* SnGaCuS4 in I-4, tetragonal: r2SCAN elastic constant (C16) 1.0 GPa
* Zn2Pd3Zr in P4/mmm, tetragonal: r2SCAN elastic constant (C11) 174 GPa, elastic constant (C12) 140 GPa, elastic constant (C13) 138 GPa, elastic constant (C33) 213 GPa, elastic constant (C44) 79.2 GPa, elastic constant (C66) 61.6 GPa
* S in Cc: r²SCAN+rVV10 (remark: elastically unstable) elastic constant (C44) 0.5 GPa, elastic constant (C55) 4.7 GPa, elastic constant (C66) -3.3 GPa, elastic constant (C15) 0.4 GPa, elastic constant (C25) 0.2 GPa, elastic constant (C35) -4.7 GPa
* C5H4NBr3 in C2/m: r²SCAN+rVV10 elastic constant (C11) 31.9 GPa, elastic constant (C12) 3.8 GPa, elastic constant (C13) 17.5 GPa, elastic constant (C22) 21.2 GPa, elastic constant (C23) 3.3 GPa, elastic constant (C33) 36.4 GPa
* Sr3Rh4Si4 in I-43m: r2SCAN elastic constant (C11) 190 GPa, elastic constant (C12) 70.5 GPa, elastic constant (C44) 46.2 GPa
* VFeO4 in P-1, triclinic: r²SCAN+U+rVV10 elastic constant (C45) -9.9 GPa, elastic constant (C46) 3.6 GPa, elastic constant (C56) -4.8 GPa
* Mg4Rh2Bi5 in P2/m: r2SCAN elastic constant (C44) 9.3 GPa, elastic constant (C55) 20.6 GPa, elastic constant (C66) 3.4 GPa, elastic constant (C15) 6.4 GPa, elastic constant (C25) 4.9 GPa, elastic constant (C35) 6.2 GPa
* TiNiBi2O6 in P2_1/c, monoclinic: r²SCAN+U elastic constant (C44) 91.7 GPa, elastic constant (C55) 77.5 GPa, elastic constant (C66) 65.7 GPa, elastic constant (C15) -0.6 GPa, elastic constant (C25) -1.2 GPa, elastic constant (C35) 5.2 GPa
* CuBa2Sb2 in C2/m, monoclinic: r²SCAN+rVV10 elastic constant (C46) 3.9 GPa
* RuRhSr2O8 in P1, triclinic: r2SCAN elastic constant (C24) -0.3 GPa, elastic constant (C25) -0.5 GPa, elastic constant (C26) 7.9 GPa, elastic constant (C34) -0.3 GPa, elastic constant (C35) -8.5 GPa, elastic constant (C36) -6.9 GPa
* Ta2Sb5S12 in C2/m, monoclinic: r²SCAN+rVV10 elastic constant (C11) 60.6 GPa, elastic constant (C12) 11.7 GPa, elastic constant (C13) 20.8 GPa, elastic constant (C22) 86.2 GPa, elastic constant (C23) 16.8 GPa, elastic constant (C33) 76.0 GPa
* V4Y3SrO16 in P-4m2, tetragonal: r2SCAN elastic constant (C11) 218 GPa, elastic constant (C12) 41.0 GPa, elastic constant (C13) 77.9 GPa, elastic constant (C33) 277 GPa, elastic constant (C44) 35.4 GPa, elastic constant (C66) 8.6 GPa